Calculated properties

Task: estimate the r2SCAN meta-GGA result for tetragonal lithium lanthanum nickel silicide LiLa2Ni4Si3 (P-4m2, #115).
Answer: formation energy -0.64 eV/atom

Task: estimate the r2SCAN meta-GGA result for tetragonal Ba-Ag-Zn-In compound Ba2Ag4ZnIn3 (P-4m2, #115).
Answer: field gradient Vzz (Ba) -1.91 ×10²¹ V/m², field gradient's asymmetry (Ba) 0.49, quadrupole coupling size (Ba) 10.9 MHz, highest NQR line (Ba) 5.66 MHz, field gradient Vzz (Zn) 4.48 ×10²¹ V/m² and field gradient's asymmetry (Zn) 0.00